Within r2SCAN+rVV10, 1,2,4-triazole adsorbed on Ru(0001), with a quarter layer of O in hcp hollows (2×2) (molecularly adsorbed at 0.99 per nm²) is found to have a shortest bond from adsorbate N to surface Ru of 2.14 angstrom, a length of the shortest N-H···O H-bond, measured from the adsorbate H atom to the acceptor of 1.75 angstrom, a largest N-H bond length change upon adsorption of 0.022 angstrom, a largest C-N bond length change upon adsorption of -0.017 angstrom and a maximum change in N–N bond length upon adsorption of 0.005 angstrom.